Simulation summary

formula & symmetry & case & functional & remark & average DOS within approximately ±0.4 eV of the Fermi level [states/eV per atom] \\
\hline
triclinic GaIn$_8$Si & P1 & - & GGA-PBEsol & - & 0.439 \\
D022 TaAl3 & I4/mmm & Ti substituting for Al (site 1 of 2), 3.7% Ti & optPBE-vdW & - & 0.261 \\
trigonal Al$_3$Pt$_2$ & P$\bar{3}$m1 & In$_{Pt}$ center, 5.56% In & vdW-DF2 & - & 0.167 \\
WAs2 & C2/m & Sn substituting for W, 25% Sn & r²SCAN & - & 0.365 \\
orthorhombic Cu$_2$GeSe$_3$ & - & Si$_{Ge}$ center, 1 in 5 & HSE & doubtful: the average over energy may be far from the value at the Fermi level itself, and can even change the other way & 0.043 \\
tetragonal In$_8$CuAg$_3$ & P422 & v$_{Ag}^{0}$ center (site 3 of 3), 24-atom cell & GGA-PBEsol & - & 0.400 \\
orthorhombic PdScY & Pnma & Au$_{Pd}$ center, 1 in 8 & r²SCAN & - & 1.003 \\
tetragonal CuMo & P4/mmm & vanadium dopant on a Mo site, 1 in 16 & r²SCAN & - & 0.686 \\